| Crystal | Space group | Method | B_0 [GPa] |
|---|---|---|---|
| NiInGe | F-43m | optPBE-vdW | 83 |
| ZnYGaSe2STe | P1 | GGA-PBEsol | 38 |